Simulation summary

Calculations on the band of the symmetric Ge-H stretch of GeH3 bonded to Ge (2 modes per cell) at the reacting site after the step Ge2H6(g) → GeH3* + GeH3* (at neighbouring atoms of two dimers in one row (bare Ge and bare Ge)) on Si(001)-(2×1):H surface (termination intact outside the sites involved) (cell area 2.4 nm²) with rev-vdW-DF2 (remark: not checked against measurements; the product may have lower forms) yield an infrared intensity (per cell, field normal to the surface) of 52 km/mol.
Calculations on the band of the symmetric N-H stretch of weakly hydrogen-bonded NH2 bonded to Si (2 modes per cell) at the reacting site before the step N-H* + SiMe3Cl → N-SiMe3* + HCl on β-Si$_3$N$_4$(0001) with surface densities of 6.0 nm⁻² for NH$_2$ and 6.0 nm⁻² for NH (cell area 1.5 nm²) with GGA-PBEsol (remark: not checked against measurements; rough, from few k-points) yield an infrared intensity (per cell, summed over both in-plane directions) of 510 km/mol.
Calculations on the band of the antisymmetric N-C stretch of CH3 bonded to N (mixed with the skeletal bend at Hf bonded to three N and Si; rock of CH3 bonded to N; 3 modes per cell) at the reacting site after the step Si-H* + Hf(NMe2)4 → Si-Hf(NMe2)3* + HNMe2 on Si0.5Ge0.5(100)-(2×1), with one H on each dimer atom (1.2 nm² cell) with GGA-PBEsol (remark: not checked against measurements; one random arrangement of the alloy; the product may have lower forms) yield an infrared intensity (per cell, field normal to the surface) of 9.8 km/mol.
With r2SCAN+rVV10, we obtain for the band of the bend of OH bonded to two Hf (the highest in wavenumber of 5 such; one mode per cell) at the reacting site after the step O-HfCl3* + H2O → O-HfCl2(OH)* + HCl (earlier: HfCl4 binds at O-H and loses Cl as HCl) on ($\bar{1}$11) facet of monoclinic HfO$_2$ hydroxylated to 2.3 terminal and 2.3 bridging OH sites per nm² (cell area 1.3 nm²) (remark: not checked against measurements; the product may have lower forms) an infrared intensity (per cell, field normal to the surface) of 56 km/mol.
With r2SCAN+rVV10, we obtain for the band of the Si-O stretch of OH bonded to Si (mixed with the motion of the slab's own bonds; the higher in wavenumber of 2 such; 2 modes per cell) at the reacting site after the step O-H* + SiMe3(NMe2) → O-SiMe2(NMe2)* + CH4 on amorphous SiO2 with 4.1 OH per nm² (1.5 nm² cell) (remark: not checked against measurements; one small patch, and a learned potential made the glass; noisy force constants; the product may have lower forms) an infrared intensity (per cell, field normal to the surface) of 130 km/mol.
With GGA-PBEsol, we obtain for the band of the bend of CH bonded to two C (mixed with the bend of OH bonded to two Al and Hf; the 5th highest in wavenumber of 7 such; one mode per cell) at the reacting site after the step O-H* + Hf(MeCp)2Me(OMe) → O-Hf(MeCp)2(OMe)* + CH4 on OH-terminated α-Al$_2$O$_3$(0001) with 15.3 bridging OH nm⁻² (cell area 1.4 nm²) (remark: not checked against measurements; the product may have lower forms) an infrared intensity (per cell, field normal to the surface) of 0.5 km/mol.
Calculations on the band of the umbrella of CH3 bonded to N (3 modes per cell) at the reacting site after the step N-H* + Hf(NEtMe)4 → N-Hf(NEtMe)3* + HNEtMe on AlN(10-10), with one NH2 on each top Al and one H on each top N (0.9 nm² cell) with r2SCAN+rVV10 (remark: not checked against measurements; noisy force constants; the product may have lower forms) yield an infrared intensity (per cell, field normal to the surface) of 0.1 km/mol.
With GGA-PBEsol, we obtain for the band of the umbrella of CH3 bonded to Si (one mode per cell) at the reacting site before the step Cl* + SiMe3* → SiMe3Cl (earlier: SiMe3Cl dissociates at its bond to Cl) on bare (0001)-oriented Ru (cell area 1.0 nm²) (remark: not checked against measurements) an infrared intensity (per cell, field normal to the surface) of 2.4 km/mol.